First-principles data

* Al(110) + 8.9 N/nm² (adsorbed on the bare surface), lateral cell area of 0.90 nm²: r²SCAN+rVV10 (remark: a rebuilt layer, which a real surface needn't reach; from a provisional projection) pre-modification mean ICOHP of intact back bonds to Al for lifted surface Al coordinated by 2 added N -1.84 eV, average ICOHP of the intact back bonds to Al after modification, for a lifted surface Al atom bonded to 2 added N -1.61 eV
* OH-terminated amorphous Al₂O₃ (restructured, HCl uptake of 5.4 molecules nm⁻²), lateral cell area of 1.11 nm²: r²SCAN+rVV10 (remark: a rebuilt layer, which a real surface needn't reach; from a provisional projection; one patch of a glass that a learned potential made) mean ICOHP in the starting surface of the oxygen–aluminum back bonds that remain intact, surface O subsequently bonded to 1 added H -5.43 eV, mean ICOHP of remaining oxygen–aluminum back bonds after the modification at surface O attached to 1 added H -5.42 eV
* AlN(10-10), with one F on each top Al and one H on each top N, after adsorbing 4.3 HF per nm², lateral cell area of 0.93 nm²: r²SCAN+rVV10 (remark: a rebuilt layer, which a real surface needn't reach; from a provisional projection) mean ICOHP in the starting surface of the nitrogen–aluminum back bonds that remain intact, surface N subsequently bonded to 1 added H -5.67 eV, mean ICOHP of remaining nitrogen–aluminum back bonds after the modification at surface N attached to 1 added H -5.59 eV
* initially unpassivated RuAl(110) with sulfur adsorbed to an areal density of 8.0 atoms/nm², lateral cell area of 1.00 nm²: r²SCAN+rVV10 (remark: from a provisional projection; r2SCAN+rVV10's magnetism here may be an artefact) mean ICOHP in the starting surface of the ruthenium–aluminum back bonds that remain intact, surface Ru subsequently bonded to 2 added S -1.94 eV, mean ICOHP of remaining ruthenium–aluminum back bonds after the modification at surface Ru attached to 2 added S -1.59 eV